First-principles data

## TlSbO₃ [P3̄1c]
DFT-HSE06 results
computed band gap: 3.24 eV

## CaMg₅P₄ (calcium magnesium phosphide) [P3̄m1]
DD-RSH-CAM results
computed band gap: 2.15 eV

## Th₃ZrO₈ (thorium zirconium oxide) [I4̄2m]
DFT-HSE06 results
computed band gap: 6.10 eV

## CaPbF₆ (calcium lead fluoride) [R3̄]
DFT-HSE06 results
computed band gap: 5.82 eV

## Ba-Rh-Bi compound Ba₆RhBi₂ [P6̄2m]
r²SCAN+rVV10 results
computed band gap: 0.00 eV

## KPt₂S₃ (potassium platinum sulfide) [R3̄m]
HSE06 with spin-orbit coupling results
computed band gap: 2.00 eV

## La₂BePdO₆ (lanthanum beryllium palladium oxide) [R3̄]
DD-r²SCANH with spin-orbit coupling results
computed band gap: 3.03 eV

## GaSnGeP [R3m]
DFT-HSE06 results
computed band gap: 0.16 eV

## BaPb [Cmcm]
DFT-HSE06 results
computed band gap: 0.00 eV

## Pb₂ThO₄ (lead thorium oxide) [I4/mmm]
DD-r²SCANH with spin-orbit coupling results
computed band gap: 3.22 eV

## Au₃NbTe₄ (gold niobium telluride) [Fmm2]
DFT-HSE06 results
computed band gap: 0.90 eV

## Sr₂GeS₄ [P2₁]
r²SCANh results
computed band gap: 3.69 eV